Simulation summary

1. 4H-SiC [P63mc], interstitial N next to interstitial O, 4H polytype, charge +1, on the C site with 4 Si at 1.89 Å: r²SCAN (remark: such values missed their lab check) initial-state C 1s binding-energy shift from the perfect crystal (mean over 2 atoms 3.4 Å from the defect's centre) 0.30 eV, initial-state C 1s binding-energy shift from the perfect crystal (one atom 3.9 Å from the defect's centre) 0.68 eV